Computed values

Within DFT (PBEsol), neutral antisite tungsten on the tantalum sublattice (WTa) in tantalum tungsten carbide (TaWC₂) (Pmm2) (32-atom cell) is found to have a density of electronic states g(E) within roughly 0.4 eV on either side of the Fermi level of 0.533 states/eV per atom.
Within MACE-MPA-0 (machine-learned potential), neutral interstitial hydrogen (Hᵢ) in tantalum tungsten nitride (TaWN₂) (Pmm2) (24-atom cell, from the pure elements) is found to have a formation energy E_f of 0.7 eV.
Indium at the aluminum position (InAl) in B2 nickel monoaluminide (Pm-3m) (1 in 16) was studied in PET-MAD-S 1.6 (machine-learned potential), where its energy of substitution equals 1.5 eV.
Within DFT (PBE), the (0001) facet of corundum-type titanium sesquioxide (9.3 Å film) (remark: doubtful: it includes the strain energy of another functional's geometry) is found to have a specific surface energy of 1.7 J/m^2.
Within AM05, the (11-20) facet of molybdenum mononitride (P6₃/mmc) (7.2 Å film) is found to have a density of electronic states g(E) within roughly 0.2 eV on either side of the Fermi level of 0.601 states/eV per atom.
As measured, AlCNb2 (P63/mmc) has a = 3.1, c = 13.8 Å (MAX phase). AlCNb₂ MAX phase was studied in DFT (r2SCAN), where its lattice parameter a equals 3.103 Å and its unit cell dimension c equals 13.94 Å.
Within HSE06@PBE, the (001) surface of GeSi3 (C2/m) (6.7 Å film, hydrogen-capped) is found to have a calculated lowest direct bandgap of 2.590 eV.
Within WC, the (10-10) surface of AlGa2N3 (P-3m1) (7.7 Å film) is found to have a WF of 5.4 eV.
Within DFT (PBE), the (100) surface of Ga4AlP5 (I-4) (4.4 Å film) is found to have a specific surface energy of 1.2 J/m^2.
Silver at the palladium position (AgPd) in pyrite-type palladium diselenide (1 in 8) was studied in SevenNet-l3i5 (machine-learned potential), where its energy of substitution equals 0.5 eV.
W6Mo (C2/m) was studied in DFT (PBEsol), where its minimum distance between any two atoms equals 2.724 Å.
Within PET-OMAD-S (machine-learned potential), the (0 1 0) facet of AlIn₂PSb₂ (Cm) (8.8 Å film) is found to have a specific surface energy of 0.5 J/m^2.
Within DFT (PBE), TaC (F-43m) is found to have a lattice parameter a of 4.829 Å.
GeHfO₈TiZr (I-4) was studied in MACE-MPA-0+D3(BJ) (machine-learned potential), where its elastic tensor component C11 equals 366.0 GPa, its elastic tensor component C12 equals 163.1 GPa, its elastic tensor component C13 equals 122.2 GPa, its elastic tensor component C33 equals 301.1 GPa, its elastic tensor component C44 equals 38.63 GPa and its maximum zone-centre vibrational frequency of the computational cell equals 745.2 cm^-1.
An atomically thin sheet of GeSe₂SnTe₂ was studied in WC (remark: doubtful: it includes the strain energy of another functional's geometry), where its mixing energy relative to isostructural SnGeSe₄ and SnGeTe₄ sheets equals 31.16 meV atom⁻¹.
GeO₄Sn (Cmmm) was studied in DFT-LDA, where its calculated maximum gap around the Fermi energy equals 0.870 eV and its calculated energy separation between the highest filled and lowest empty states equals 0.870 eV.
Within DFT (PBEsol), the (1 0 0) facet of CCoMnTe (Pmn2₁) (4.4 Å film) is found to have a density of electronic states g(E) within roughly 0.2 eV on either side of the Fermi level of 0.830 states/eV per atom, a degree of spin polarisation around EF of 3.99 % and a largest atomic spin magnetic moment of 1.950 μB.
Within DFT (r2SCAN), the (11-20) facet of AsGa₂N (R3m) (3.6 Å film) is found to have a calculated lowest direct bandgap of 2.506 eV.
Within PET-OMAD-S+D3(BJ) (machine-learned potential), Ge₂I₄LaY₃ (Pm) is found to have a heat of formation of -1.5 eV per atom.
The (1 0 0) facet of tetragonal zirconium oxide sulfide (10.7 Å film) was studied in DFT (r2SCAN), where its mean nearest-neighbour distance equals 2.308 Å, its slab thickness between the outermost nuclei equals 10.34 Å and its minimum distance between any two atoms equals 2.010 Å.
Within r2SCAN+D3(BJ), antimony at the sulfur position (SbS) (site 2 of 3) in Mo₃S₃Se₅W (P3m1) (1 in 9) is found to have a lattice parameter a of 3.264 Å, a unit cell dimension c of 25.60 Å, an average bond length at the dopant site (3 nearest neighbors) of 2.727 Å and a ΔV_atom/V_atom of 1.110 %.
The (1 0 0) facet of gallium aluminum arsenide (GaAl₂As₃) (Imm2) (4.1 Å film) was studied in DFT-LDA, where its EA equals 3.7 eV.
Within r2SCAN+D3(BJ), chlorine at the sulfur position (ClS) (site 3 of 5) in S₅SeSn₃ (P3m1) (20% Cl) is found to have a calculated maximum gap around the Fermi energy of 0.406 eV and a calculated energy separation between the highest filled and lowest empty states of 0.000 eV.
Cs2LiVO4 (Cmc21) was studied in DFT (PBEsol), where its conduction-band effective mass equals 3.68 mₑ.
Within DFT (PBE), intermetallic NiCu (P-6m2) is found to have an average volume per atom of 12 Å3/atom.
Within DFT (PBE), intermetallic SrZn₂Cu₃ (P6/mmm) (remark: doubtful: it includes the strain energy of another functional's geometry) is found to have a mixing energy relative to SrCu₅ and SrZn₅ in the P6/mmm structure of -11.67 meV atom⁻¹.
magnesium thioindate (Fd-3m) was studied in HSE06@PBE, where its calculated band-gap energy equals 2.7 eV.
Boron at the carbon position (BC) in titanium tantalum carbide (TiTaC₂) (R-3m) (1 in 14) was studied in DFT (PBEsol), where its lattice parameter a equals 3.102 Å, its unit cell dimension c equals 15.13 Å, its average bond length at the dopant site (6 nearest neighbors) equals 2.219 Å and its ΔV_atom/V_atom equals 0.659 %.
Within PBE+D3(BJ), neutral antisite bismuth on the tellurium sublattice (BiTe) (site 4 of 6) in Bi₃SbTe₆ (Cm) (30-atom cell) is found to have an average nearest-neighbor outward relaxation at the defect site of -0.065 Å and a largest host-atom relaxation distance of 0.072 Å.
Within DFT (PBE), Al₂As₄GaIn₂Sb (Cm) is found to have an average volume per atom of 27 Å3/atom.
Within DFT (PBE), a slab cut parallel to the (110) plane of indium metal (about 15 Å thick) is found to have a density of electronic states g(E) within roughly 0.2 eV on either side of the Fermi level of 0.441 states/eV per atom.
The (0 1 0) facet of AsPTa₂ (Imm2) (3.4 Å film) was studied in DFT (PBEsol), where its EA equals 4.8 eV.